- (10-11) rhombohedral Sr3Ag2 surface [R-3], outermost layer Ag, subsurface Sr and Sr: r²SCAN Ag surface-atom displacement along the outward normal, referenced to the slab center -0.24 Å
- (0 1 0) monoclinic CuSi2P3 surface [Cc], outermost layer CuSiP2, subsurface Si2P2: r²SCAN P surface-atom displacement along the outward normal, referenced to the slab center 0.09 Å, Cu surface-atom displacement along the outward normal, referenced to the slab center -0.45 Å, Si surface-atom displacement along the outward normal, referenced to the slab center -0.57 Å
- (0 0 1) orthorhombic NbMnP surface [Pnma], outermost layer Nb, subsurface P: r²SCAN Nb surface-atom displacement along the outward normal, referenced to the slab center -0.16 Å
- (1 0 1) orthorhombic ErRh3Si2 surface [Imma], outermost layer a half layer of Rh, subsurface 2 Si: r²SCAN Rh surface-atom displacement along the outward normal, referenced to the slab center -0.33 Å
- (1 0 1) monoclinic MnPdSb4 surface [P2/m], outermost layer Sb, subsurface Sb and MnPd: r²SCAN Sb surface-atom displacement along the outward normal, referenced to the slab center -0.10 Å
- SrSn4 [Cmcm], (010) surface, ending in 2 Sn over Sr: r²SCAN Sn surface-atom displacement along the outward normal, referenced to the slab center -0.19 Å
- (1 0 0) half-Heusler MnAuSn surface, outermost layer a half layer of Au, subsurface MnSn: r²SCAN Au surface-atom displacement along the outward normal, referenced to the slab center -0.53 Å
- (0 1 0) monoclinic PdBi2 surface, outermost layer PdBi2, subsurface PdBi2: r²SCAN Pd surface-atom displacement along the outward normal, referenced to the slab center -0.21 Å
- (1 0 1) orthorhombic Sr2WO5 surface [Pnma], outermost layer 2 O, subsurface Sr: r²SCAN O surface-atom displacement along the outward normal, referenced to the slab center -0.08 Å
- FeTe2 [Pa-3], (100) surface, ending in Te over Fe: r²SCAN Te surface-atom displacement along the outward normal, referenced to the slab center 0.01 Å
- (0 0 1) orthorhombic ScPtAl surface [Pnma], outermost layer Sc, subsurface Pt: r²SCAN Sc surface-atom displacement along the outward normal, referenced to the slab center -0.19 Å
- (0 0 1) tetragonal SrZn2Ge2 surface [I4/mmm], outermost layer a half layer of Sr, subsurface Ge: r²SCAN Sr surface-atom displacement along the outward normal, referenced to the slab center -0.24 Å
- (0001) rhombohedral Ni3In2S2 surface [R-3m], outermost layer a half layer of In, subsurface S: r²SCAN In surface-atom displacement along the outward normal, referenced to the slab center 0.18 Å
- (1 0 -1) monoclinic PbSe3 surface [P2_1/m], outermost layer Se, subsurface Se and Pb: r2SCAN+rVV10 Se surface-atom displacement along the outward normal, referenced to the slab center 0.02 Å
- (1 0 -2) monoclinic C6H6O4 surface [P2_1/m], outermost layer a half layer of H, subsurface H (out of CH), C (out of C2O), O (out of H2O), O (out of C2H2O), C2H2 (out of C2H2O), 2 H (out of H2O), CO (out of C2O), C (out of CH), CO, a half layer of H and CO: r2SCAN+rVV10 H surface-atom displacement along the outward normal, referenced to the slab center -0.87 Å
- (10-10) trigonal Sn3Te2Se surface [P-3m1], outermost layer a half layer of SnSe, subsurface SnTe: r2SCAN+rVV10 Se surface-atom displacement along the outward normal, referenced to the slab center -0.26 Å, Sn surface-atom displacement along the outward normal, referenced to the slab center -0.23 Å